First-principles data

At the GGA-PBEsol level, rhombohedral BiRbTe2 (R-3m, #166) shows an elastic constant C13 of 19.05 GPa, an elastic constant C33 of 43.93 GPa, an elastic constant C44 of 18.42 GPa, a Poisson's ratio (Hill average) of 0.268, a longitudinal speed of sound in a polycrystal of 2.804 km/s and a transverse speed of sound in a polycrystal of 1.578 km/s.
At the GGA-PBEsol level, trigonal O2Sc2Se (P-3m1, #164) shows an elastic constant C13 of 89.13 GPa, an elastic constant C33 of 239.3 GPa, an elastic constant C44 of 90.27 GPa, a Poisson's ratio (Hill average) of 0.269, a longitudinal speed of sound in a polycrystal of 7.063 km/s and a transverse speed of sound in a polycrystal of 3.970 km/s.
At the GGA-PBEsol level, VGaFe2 (P4/mmm) shows an elastic constant C13 of 176.5 GPa, an elastic constant C33 of 376.4 GPa, an elastic constant C44 of 142.9 GPa, a Poisson's ratio (Hill average) of 0.277, a longitudinal speed of sound in a polycrystal of 6.938 km/s and a transverse speed of sound in a polycrystal of 3.851 km/s.
According to GGA-PBEsol, trigonal HIrS2 (P3m1, #156) has an elastic constant C13 of 17.61 GPa, an elastic constant C33 of 26.63 GPa, an elastic constant C44 of 4.59 GPa and a Poisson's ratio (Hill average) of 0.294.
According to GGA-PBEsol, tetragonal MoRuV2 (P4/mmm, #123) has an elastic constant C13 of 157.0 GPa, an elastic constant C33 of 472.6 GPa, an elastic constant C44 of 98.31 GPa, a Poisson's ratio (Hill average) of 0.300, a longitudinal speed of sound in a polycrystal of 6.797 km/s and a transverse speed of sound in a polycrystal of 3.631 km/s.
According to GGA-PBEsol, tetragonal Ba2CoCu2O2Se2 (I4/mmm, #139) has an elastic constant C13 of 54.74 GPa, an elastic constant C33 of 97.38 GPa, an elastic constant C44 of 40.44 GPa, a largest spin moment on one atom of 1.803 μB, a Poisson's ratio (Hill average) of 0.285 and a longitudinal speed of sound in a polycrystal of 4.316 km/s.
At the LDA+U level, tetragonal CaLi2O4Ti (I-42m, #121) shows an elastic constant C13 of 59.34 GPa, an elastic constant C33 of 111.5 GPa, an elastic constant C44 of 31.09 GPa, a Poisson's ratio (Hill average) of 0.340, a longitudinal speed of sound in a polycrystal of 6.721 km/s and a transverse speed of sound in a polycrystal of 3.310 km/s.
At the r²SCAN level, trigonal Al3As2B3P4 (P3m1, #156) shows an elastic constant C13 of 49.29 GPa, an elastic constant C33 of 273.3 GPa, an elastic constant C44 of 60.59 GPa, a Poisson's ratio (Hill average) of 0.223, a Vickers hardness (empirical estimate) of 10.78 GPa and a longitudinal speed of sound in a polycrystal of 7.906 km/s.
According to GGA-PBEsol, trigonal IrNaS2 (P-3m1, #164) has an elastic constant C13 of 41.35 GPa, an elastic constant C33 of 97.96 GPa, an elastic constant C44 of 27.17 GPa, a Poisson's ratio (Hill average) of 0.280, a longitudinal speed of sound in a polycrystal of 4.508 km/s and a transverse speed of sound in a polycrystal of 2.491 km/s.
At the GGA-PBEsol level, tetragonal Rh2RuZn (I-4m2, #119) shows an elastic constant C13 of 201.0 GPa, an elastic constant C33 of 350.2 GPa, an elastic constant C44 of 139.8 GPa, a Drude plasma energy (along c) of 3.689 eV, a resistivity times mean free path, ρλ (mean over directions) of 7.524 10⁻¹⁶ Ω m² and a resistivity times mean free path, ρλ (in the basal plane) of 6.469 10⁻¹⁶ Ω m².
At the GGA-PBEsol level, Ca2MgSe3 (P-3m1) shows an elastic constant C13 of 35.37 GPa, an elastic constant C33 of 97.72 GPa, an elastic constant C44 of 39.85 GPa, a Poisson's ratio (Hill average) of 0.240, a longitudinal speed of sound in a polycrystal of 5.053 km/s and a transverse speed of sound in a polycrystal of 2.954 km/s.
At the GGA-PBEsol level, tetragonal Cd2MgTe5Zn2 (I-4m2, #119) shows an elastic constant C13 of 36.35 GPa, an elastic constant C33 of 57.86 GPa, an elastic constant C44 of 21.12 GPa, a Poisson's ratio (Hill average) of 0.333, a longitudinal speed of sound in a polycrystal of 3.477 km/s and a transverse speed of sound in a polycrystal of 1.742 km/s.
According to HSE06, tetragonal NiTa2V (P4/mmm, #123) has an elastic constant C13 of 147.7 GPa, an elastic constant C33 of 315.1 GPa, an elastic constant C44 of 53.09 GPa, a Poisson's ratio (Hill average) of 0.371, a longitudinal speed of sound in a polycrystal of 4.741 km/s and a transverse speed of sound in a polycrystal of 2.148 km/s.
According to r²SCAN, trigonal FeSc5Se6 (P-31m, #162) (remark: not the ground state) has an elastic constant C13 of 77.11 GPa, an elastic constant C33 of 148.6 GPa, an elastic constant C44 of 65.97 GPa, a largest spin moment on one atom of 2.899 μB, a Poisson's ratio (Hill average) of 0.260 and a longitudinal speed of sound in a polycrystal of 4.928 km/s.
According to rev-vdW-DF2, rhombohedral Se2SnZn (R3m, #160) has an elastic constant C13 of 9.39 GPa, an elastic constant C33 of 29.14 GPa, an elastic constant C44 of 7.21 GPa and a Poisson's ratio (Hill average) of 0.272.
At the GGA-PBEsol level, HfPtAg2 (I4/mmm) shows an elastic constant C13 of 129.1 GPa, an elastic constant C33 of 207.8 GPa, an elastic constant C44 of 79.54 GPa, a Drude plasma energy (mean over directions) of 4.252 eV, a Drude plasma energy (in the basal plane) of 4.846 eV and a Drude plasma energy (along c) of 2.697 eV.